TiRe2B4 (space group Immm, no. 71), rich: B; r2SCAN; γ (most stable face and termination, B-rich limit): 2.18 J m⁻²; WF of the most easily formed facet in its most stable termination at the boron-rich chemical potential limit: 4.75 eV